Computed values

| Compound | Symmetry | Case | Method | Strain energy Es [meV atom⁻¹] | σ (uniaxial, tension positive) [GPa] |
|---|---|---|---|---|---|
| MoCo2B4 | #71 | -1% [001] uniaxial strain | PET-OMat-S (machine-learned potential) | 1.371 | -5.414 |